1. NbMoN [Pmn21]: PBEsol lowest optical phonon at the zone centre (negative if imaginary) 134.0 cm⁻¹, electron-phonon coupling constant λ 0.838, electrons' mean free path at 300 K 2.626 nm
2. BaAg2Sn2 [I4/mmm], -0.75% biaxial strain in the (100) plane: PET-OMAD-S (machine-learned potential) lowest optical phonon at the zone centre (negative if imaginary) -27.61 cm⁻¹
3. RhPd5 [P4/mmm], -1% biaxial strain in the (100) plane: PET-OMat-S (machine-learned potential) lowest optical phonon at the zone centre (negative if imaginary) 67.66 cm⁻¹
4. half-Heusler TiCoAs, at 16 GPa: PBEsol lowest optical phonon at the zone centre (negative if imaginary) 294.2 cm⁻¹